{"compound": "α-cristobalite SiO2(101) with 4.9 single silanols per nm²", "system": "reaction O-SiH2(NMe2)* + NH3 → O-SiH2(NH2)* + HNMe2 (co-reactant's ligand exchange; following O-H* + SiH2(NMe2)2 → O-SiH2(NMe2)* + HNMe2; the grafted Si is bonded to one O of the surface), 1.63 nm² cell", "method": "rev-vdW-DF2//r²SCAN+rVV10", "remark": "not checked against measurements", "ΔE_ads of the pre-reaction complex (negative when bound) [eV]": -0.63, "E(separated products) − E(separated reactants) [eV]": 0.15, "reaction energy ΔE at the best site sampled, with reactants and products at infinite separation [eV]": 0.06, "E(adsorbed products before desorption) − E(separated reactants) [eV]": -0.30, "desorption energy of the gas-phase product [eV]": 0.45}
{"compound": "Ni at the Σ9 (114)[11̄0] symmetric tilt grain boundary in bcc W", "system": "on W sites, solute coverage 1.17 atoms/nm²", "method": "r²SCAN + Landauer transport", "remark": "this method missed its lab check on pure metals' clean boundaries; the functionals differ widely on the added resistance; may not be converged", "excess specific resistance relative to the clean boundary [fΩ m²]": 0.050, "specific resistance [fΩ m²]": 1.37, "average electron reflection coefficient [%]": 54.5, "Landauer G/A [×10¹⁵ S/m²]": 0.3965}
{"compound": "adsorbate-free Cu(111)", "system": "C atom (in a molecule with no bond to the surface; bonded to 2 H, N and C; one of 3 alike) of intact adsorbed NEt3, at a coverage of 1.14/nm²", "method": "RPBE ΔSCF on r²SCAN+rVV10 geometries", "remark": "not checked against measurements; a charge-transfer final state, so the main line may lie higher", "core-level C 1s binding-energy shift (relative to C bonded to 2 H, N and C in gaseous NEt3, after adding the adsorbate-free surface's work function) [eV]": -1.03}
{"compound": "an adlayer of C2H5 on Al-terminated NiAl(100)", "system": "1.0 nm² cell", "method": "optB88-vdW//rev-vdW-DF2", "remark": "not checked against measurements", "ΔEf per adsorbate at 8.0 nm^-2 vs. CH₄(g) and H₂(g), mean [eV]": 0.84, "ΔEf per adsorbate at 9.0 nm^-2 vs. CH₄(g) and H₂(g), mean [eV]": 1.00}
{"compound": "bare monoclinic HfO2(-111)", "system": "C atom (bonded to H, 2 C and Co; one of 5 alike) of intact adsorbed CoCp(CO)2, coverage 0.76 per nm²", "method": "r²SCAN ΔSCF on r²SCAN+rVV10 geometries", "remark": "its lab check passed, but had no case like this", "EB(C 1s) (adsorbate-free surface E_vac = 0, calibrated to one experimental line) [eV]": 289.74}
{"compound": "amorphous GaZnO_x (Ga/Zn = 5/1)", "system": "O atom (neighbours Ga at 1.82 Å (which has 4 O), Ga at 1.84 Å (4 O), Zn at 1.99 Å (4 O)), pristine structure from quench run 5, 1 eV line broadening, absolute energy scale set by the measured peak of ZnO", "method": "r²SCAN with a full core hole", "remark": "such values missed their lab check; a learned potential made the glass", "E_onset (O K-edge, σ = 0.25 Mb) [eV]": 532.93, "spectral centroid Ec of the oxygen K-edge absorption in the range 528 to 548 eV [eV]": 538.78, "energy of the 1st of 3 peaks in the oxygen K-edge X-ray absorption spectrum [eV]": 536.9, "energy of the 2nd of 3 maxima in the oxygen K-edge X-ray absorption spectrum [eV]": 541.7, "position of the 3rd of 3 oxygen K-edge X-ray absorption peaks [eV]": 545.0}
{"compound": "non-crystalline HfO₂ layer over a non-crystalline In₂O₃ underlayer", "system": "Al on In's site with added H (charge +3; 4.1 Å into the amorphous In2O3 from the interface; nearest its centre are O at 1.1 Å, Al at 1.6 Å and H at 1.6 Å) in a stack", "method": "PBEsol on HSE06 geometries", "remark": "atoms' shifts narrowly missed their lab check; one small model of the interface; includes a wider rearrangement of the stack", "change in initial-state In 3d binding energy caused by the defect at one atom 3.9 Å from its centre [eV]": 0.20, "change in initial-state O 1s binding energy caused by the defect at one atom 4.1 Å from its centre [eV]": 0.41, "change in initial-state In 3d binding energy caused by the defect at one atom 4.1 Å from its centre [eV]": 0.52, "change in initial-state O 1s binding energy caused by the defect at one atom 4.3 Å from its centre [eV]": -0.12, "change in initial-state O 1s binding energy caused by the defect at one atom 4.5 Å from its centre [eV]": 2.73}
{"compound": "wurtzite AlN", "space_group": "P63mc", "system": "Zr on Al's site next to a vacancy of N, charge +1, spin 1/2, about Cs symmetry, nucleus: Al with 4 N at 1.89 to 1.90 Å, 3.19 Å from the atom with the most spin", "method": "PBEsol on HSE06 geometries", "²⁷Al nuclear quadrupole coupling constant (NQCC) [MHz]": 1.15, "N↑ − N↓ in the atom's Voronoi cell [electrons]": 0.033}
{"compound": "tetragonal MgZnSe₂", "space_group": "#115", "system": "Ruᵢ center, ordered structure, atoms exchanged with the bulk elements", "method": "hybrid DFT (HSE06)", "remark": "a lower state may be missing; a hybrid suits this metal reservoir poorly; not checked against measurements", "formation energy for EF in the middle of the band gap [eV]": 2.62, "most stable charge state with the Fermi level at midgap [e]": 1, "E_form at the VBM (q = +2) [eV]": -0.03, "E_form at the VBM (q = +1) [eV]": 1.15, "E_form at the VBM (q = 0) [eV]": 3.13}
{"compound": "reaction N2H4* → 2 NH2* on Ru(0001) precovered with 1.3 dmbd per nm²", "system": "1.59 nm² cell, dmbd: 2,3-dimethylbutadiene", "method": "rev-vdW-DF2", "remark": "not checked against measurements", "ΔE_rxn (species adsorbed separately) [eV]": -1.64}
{"compound": "hexagonal La2O3", "space_group": "P-3m1", "system": "Si on La's site next to interstitial O, charge +2, spin 1/2, about Cs symmetry, nucleus: La with 7 O at 2.34 to 2.77 Å, 4.77 Å from the atom with the most spin", "method": "r²SCAN on HSE06 geometries", "N↑ − N↓ in the atom's Voronoi cell [electrons]": 0.001}
{"compound": "gaseous AsO2Cl", "system": "name: chlorodioxoarsenic", "method": "binary-encounter-Bethe (BEB) theory on G0W0 levels//ωB97X-D3(BJ)", "remark": "not checked against measurements", "electron-impact total ionization cross section (TICS) at 200 eV [Å²]": 7.38, "electron-impact total ionization cross section (TICS) at 500 eV [Å²]": 4.45, "electron-impact total ionization cross section (TICS) at 1000 eV [Å²]": 2.72}